DFT results

crystal	space group	functional	ΔHf [eV/atom]
cubic CsLi2Sb	Fm-3m, cubic	MACE-MPA-0 (machine-learned potential)	-0.3